Calculated properties

MACE-MPA-0 (machine-learned potential) gives Cs2TaI6 (space group P-3m1) a volume of 46.9 Å³ per atom.